When In₂GaAs₃ (P3m1, no. 156) is calculated with SevenNet-0 (machine-learned potential), the elastic constant C44 is 17.72 GPa, the Hill-averaged Poisson ratio is 0.312, the empirical Vickers hardness estimate is 3.006 GPa, the longitudinal sound speed in the polycrystalline material is 3.732 km s⁻¹, the aggregate shear-wave velocity V_S is 1.950 km s⁻¹ and the Debye temperature Θ_D from the average sound velocity is 214.6 K.
We ran PBEsol on ordered Cd₀.₇₅Zn₀.₂₅Se₀.₅Te₀.₅ (P3m1, no. 156) and found that its elastic constant C44 is 11.26 GPa, its Hill-averaged Poisson ratio is 0.375, its longitudinal sound speed in the polycrystalline material is 3.393 km s⁻¹, its aggregate shear-wave velocity V_S is 1.518 km s⁻¹ and its Debye temperature Θ_D from the average sound velocity is 164.2 K.
When ordered MgSn₀.₅Ge₀.₅O₃ (R3, no. 146) is calculated with rigid-ion Morse (force field), the elastic constant C44 is 57.73 GPa, the Hill-averaged Poisson ratio is 0.294, the longitudinal sound speed in the polycrystalline material is 7.187 km s⁻¹, the aggregate shear-wave velocity V_S is 3.884 km s⁻¹ and the Debye temperature Θ_D from the average sound velocity is 586.4 K.
When Ti3Co3PbSi2 (P-62m) is calculated with MACE-MPA-0 (machine-learned potential), the elastic constant C44 is 87.34 GPa, the Hill-averaged Poisson ratio is 0.350, the longitudinal sound speed in the polycrystalline material is 5.137 km s⁻¹, the aggregate shear-wave velocity V_S is 2.467 km s⁻¹ and the Debye temperature Θ_D from the average sound velocity is 336.4 K.
When ordered BaNb₀.₅Ta₀.₅O₃ (P4/mmm, no. 123) is calculated with MACE-MPA-0 (machine-learned potential), the elastic constant C44 is 61.32 GPa, the Hill-averaged Poisson ratio is 0.299, the longitudinal sound speed in the polycrystalline material is 5.880 km s⁻¹, the aggregate shear-wave velocity V_S is 3.149 km s⁻¹ and the Debye temperature Θ_D from the average sound velocity is 432.1 K.
When ordered SnS₀.₅Te₀.₅ (R-3m, no. 166) is calculated with PBEsol, the elastic constant C44 is 50.48 GPa, the Hill-averaged Poisson ratio is 0.258, the longitudinal sound speed in the polycrystalline material is 3.943 km s⁻¹, the aggregate shear-wave velocity V_S is 2.251 km s⁻¹ and the Debye temperature Θ_D from the average sound velocity is 247.9 K.
We ran MACE-MPA-0 (machine-learned potential) on GeSb₂O₆ (P-31m, no. 162) and found that its elastic constant C44 is 32.10 GPa, its Hill-averaged Poisson ratio is 0.283, its longitudinal sound speed in the polycrystalline material is 5.173 km s⁻¹, its aggregate shear-wave velocity V_S is 2.844 km s⁻¹ and its Debye temperature Θ_D from the average sound velocity is 391.2 K.
When Mo₂TiN₃ (P-6m2, no. 187) is calculated with PET-OMat-S (machine-learned potential), the elastic constant C44 is 158.0 GPa, the Hill-averaged Poisson ratio is 0.264, the longitudinal sound speed in the polycrystalline material is 8.393 km s⁻¹, the aggregate shear-wave velocity V_S is 4.750 km s⁻¹ and the Debye temperature Θ_D from the average sound velocity is 729.7 K.